DFT results

[LDA] TaNbGe2 (R-3m): mean density of states in a window of roughly ±0.2 eV centred on EF = 0.642 states/eV per atom, mean Fermi speed = 4.694 10⁵ m/s